H-elimination step cyclo[CH(CH3)CH2CH2CH2CH2]* → cyclo[C(CH3)CH2CH2CH2CH2]* + H* on an Rh(100) slab by rev-vdW-DF2 (remark: not checked against measurements) => ΔE_rxn (species adsorbed separately) -0.03 eV
RuSi [Pm-3m], Nb_Si by r²SCAN (remark: not checked against measurements; may not be converged with the cell's size) => defect formation energy of dissolved Nb, chemical potentials fixed by bulk Nb and bulk Si 0.92 eV
β-Si3N4(0001) with 6.0 NH2/nm² and 6.0 NH/nm², band of the wag of NH2 bonded to Hf and Si (the 3rd highest in wavenumber of 3 such; one mode per cell) at the reacting site after the step N-H* + HfCl4 → N-HfCl3* + HCl, 1.5 nm² supercell by rev-vdW-DF2 (remark: not checked against measurements; the product may have lower forms; less sure, as it couples to atoms that were held) => absolute IR intensity A per cell (E-field perpendicular to the surface) 12 km/mol
monoclinic HfO2 [P21/c], Sn on Hf's site next to interstitial O, charge -1, spin 1/2, about C1 symmetry, nucleus: O with 3 Hf at 2.04 to 2.10 Å, 4.45 Å from the atom with the most spin by PBEsol on HSE06 geometries (remark: this charge is never the stable one) => isotropic ¹⁷O hyperfine constant A_iso -4.70 MHz, anisotropic ¹⁷O hyperfine coupling constant b (A∥ = a + 2b) -4.29 MHz, eQV_zz/h at the ¹⁷O nucleus -0.58 MHz, Voronoi spin population of the atom 0.026 electrons
bromellite (BeO), P_Be, defects of charge +1 at 1 × 10²⁰ cm⁻³, no scattering by free electrons or holes by PBEsol (partly with r²SCAN force constants) + T-matrix and Boltzmann transport (remark: the same calculation in r2SCAN missed its lab check on dopants that give free carriers; the defect's scattering is probably a little low; from a small supercell, whose images affect the defect strongly; rough, as an atom is too loosely held to be harmonic) => κ_lat perpendicular to c at 300 K 114 W/(m·K), κph(300 K) along c 127 W/(m·K)
2×1-reconstructed Si0.5Ge0.5(100) surface, one H per dimer atom, etch step H2O2(g) → H2O (near the surface, with no covalent bond to it) + O (on the site's own Ge and its neighbour Si), with the surface's Ge-Si (the named bond) parted (the first reaction of H2O2 near the Ge-Si dimer bond of (*Si)2(*SiH)GeH), near the site: one Si atom starts bonded to H at 1.49, Ge at 2.38, Ge at 2.39, Ge at 2.44 Å, 1.22 nm² cell by HSE06-D3(BJ)//r²SCAN+rVV10 with a ωB97M-V cluster correction (remark: not checked against measurements; one random arrangement of the alloy) => ΔE_ads before reaction (negative if bound) -0.24 eV, reaction energy referenced to the separated reactants -4.80 eV
hydroxylated (-111) surface of monoclinic ZrO2 with 4.5 bridging OH groups per nm², surface Zr atom (bonded to 6 O, and to N of the adsorbate; 1.5 Å below the adsorbate-free surface's top heavy atom) beside intact adsorbed SiH2(NEt2)2, coverage = 0.75/nm2 by r²SCAN on r²SCAN+rVV10 geometries (remark: a bond of the surface opens) => Q_Bader of Zr (ground state) 2.62 e, atoms-in-molecules (AIM) charge on Zr with the core vacancy present and its charge counted 2.66 e
Ge(100)-(2×1), with one Br on each dimer atom, etch step F(g) → F (on its neighbour Ge), with none of the surface's bonds parted (the first reaction of F• near the Ge-Ge back bond of (*Ge)2GeBr2; once the site has reacted with 1 Br2), 1.28 nm² cell by RPBE//r²SCAN+rVV10 (remark: r2SCAN+rVV10 missed its lab check on barriers; a barrierless path may exist; another bond may react more easily; includes the strain of a crowded layer; one ligand starts as a bridge to another atom; semilocal DFT tends to lower or remove radicals' barriers; the etchant has already bound at the start; the saddle may be that of another motion) => energy barrier from the start of the reaction path 0.19 eV, saddle-point energy relative to the separated reactants -2.50 eV
α-cristobalite SiO2(101) surface with 4.9 single silanol groups per nm², band of the Si-O stretch of OH bonded to Al and Si (one mode per cell) at the reacting site after the step O-SiMe3* + Al2Me6 → O-Al2Me5* + SiMe4 (earlier: SiMe3(NMe2) binds at O-H and loses NMe2 as HNMe2), 1.6 nm² supercell by r²SCAN+rVV10 (remark: the product may have lower forms) => average length of the bonds undergoing the stretching vibration 1.680 Å, Cartesian force constant of the bonded pair projected onto the bond axis 18.8 eV/Å², weight of the assigned motion in the band 67 %
HfB2 [P6/mmm], Ir_Hf by RPBE on r²SCAN geometries (remark: not checked against measurements; may not be converged with the cell's size) => defect formation energy of dissolved Ir, chemical potentials fixed by bulk Ir and bulk Hf 5.19 eV
CH3CH2I* → CH3CHI* + H* on Mo(110) already carrying 2.7 × 10¹⁴ CH2CHCH2/cm², 1.12 nm² surface supercell by r²SCAN+rVV10//rev-vdW-DF2 (remark: the same calculation in rev-vdW-DF2 missed its lab check on clean surfaces' barriers; the barrier may be too high, as the path starts above the reactants' lowest state; the clean surface's value is doubtful; a reactant or product has no intact minimum; further bonds break past the saddle) => difference in gas-referenced transition-state energy between the covered and clean surfaces (covered − clean) 0.92 eV
interstitial O near the interface of amorphous HfO2 on amorphous InGaZnO4, 1.1 Å into the amorphous HfO2 from interface 2, bonded to 1 Hf + 1 O + 1 Zn at charge +2, bonded to 3 Hf at charge -2 by HISS (remark: one site in one model; its depth differs with its charge; the same calculation in HSE06 missed its lab check) => ε(+2/0) − E_VBM, a-InGaZnO4 1.64 eV